According to DFT-HSE06, F on O's site next to P on Si's site in α-quartz SiO2 (P3221) (charge -1, spin 1/2, about C1 symmetry, nucleus: O with 2 Si at 1.59 to 1.71 Å, 2.98 Å from the atom with the most spin) (remark: this charge is never the stable one) has a PAW-sphere p spin population of the atom of 0.011 electrons.
At the DFT-HSE06 level, a Ge$_{\mathrm{Al}}$-Vac$_{\mathrm{Al}}$ pair in sapphire (aluminium oxide) (charge 0, spin 1, about C1 symmetry, nucleus: O with 3 Al at 1.87 to 1.94 Å, with the most spin, mean of 2 alike) (remark: the ground state is unsure) shows a PAW-sphere p spin population of the atom of 0.647 electrons.
At the DFT-HSE06 level, N on O's site in wurtzite ZnO (P63mc) (charge +1, spin 1, about C1 symmetry, nucleus: O with 4 Zn at 1.92 to 2.00 Å, 3.18 Å from the atom with the most spin) (remark: this charge is never the stable one) shows a PAW-sphere p spin population of the atom of 0.044 electrons.
According to DFT-HSE06, a Li$_{\mathrm{Zn}}$-N$_{\mathrm{O}}$ pair in indium gallium zinc oxide (InGaZnO$_4$) (P2/m, monoclinic) (Ga and Zn ordered in rows, charge +1, spin 1/2, on the O site with 2 Ga and 2 Zn at a mean 2.03 Å, about C1 symmetry, nucleus: N with 1 O at 1.35 Å and 2 Ga at 1.90 to 2.10 Å, part of the defect and with the most spin) (remark: this charge is never the stable one) has a PAW-sphere p spin population of the atom of 0.348 electrons.
At the DFT-HSE06 level, interstitial H in wurtzite GaN (P63mc) (charge 0, spin 1/2, about C3v symmetry, nucleus: N with 4 Ga at 1.94 to 1.98 Å and 1 H at 2.14 Å, 2.14 Å from the atom with the most spin, mean of 3 alike) (remark: this charge is never the stable one) shows a PAW-sphere p spin population of the atom of 0.042 electrons.
At the DFT-HSE06 level, F$_{\mathrm{O}}$ in C-type yttrium(III) oxide (charge 0, spin 1/2, about C1 symmetry, nucleus: O with 4 Y at 2.21 to 2.29 Å, 2.21 Å from the atom with the most spin) (remark: this charge is never the stable one) shows a PAW-sphere p spin population of the atom of 0.013 electrons.
According to DFT-HSE06, Cr$_{\mathrm{Hf}}$ in monoclinic hafnium dioxide (P2$_1$/c, monoclinic) (charge +2, spin 1, about C1 symmetry, nucleus: O with 3 Hf at 2.15 to 2.20 Å and 1 O at 2.38 Å, 2.96 Å from the atom with the most spin) (remark: a lower, rearranged state exists) has a PAW-sphere p spin population of the atom of 0.650 electrons.
According to DFT-HSE06, a N$_{\mathrm{O}}$-Vac$_{\mathrm{O}}$ pair in baddeleyite (zirconium oxide) (charge 0, spin 1/2, on the O site with 4 Zr at a mean 2.21 Å and the O site with 3 Zr at a mean 2.09 Å, about C1 symmetry, nucleus: O with 4 Zr at 2.17 to 2.29 Å, 6.12 Å from the atom with the most spin) has a PAW-sphere p spin population of the atom of 0.004 electrons.
According to DFT-HSE06, a B$_{\mathrm{Si}}$-B$_{\mathrm{Si}}$ pair in β-trisilicon tetranitride (P6$_3$/m, hexagonal) (charge -1, spin 1/2, about Cs symmetry, nucleus: N with 3 Si at 1.72 to 1.73 Å, 2.83 Å from the atom with the most spin, mean of 2 alike) has a PAW-sphere p spin population of the atom of 0.038 electrons.
At the DFT-HSE06 level, Mg$_{\mathrm{Ga}}$ in β-gallia (charge 0, spin 1/2, on the Ga site with 6 O at a mean 2.00 Å, about C1 symmetry, nucleus: O with 3 Ga at 1.84 to 1.96 Å, 3.05 Å from the atom with the most spin) shows a PAW-sphere p spin population of the atom of 0.019 electrons.
According to DFT-HSE06, an O$_{\mathrm{N}}$-Vac$_{\mathrm{N}}$ pair in wurtzite aluminium nitride (P6$_3$mc, hexagonal) (charge +1, spin 1/2, about Cs symmetry, nucleus: N with 4 Al at 1.87 to 1.90 Å, 3.68 Å from the atom with the most spin, mean of 2 alike) has a PAW-sphere p spin population of the atom of 0.014 electrons.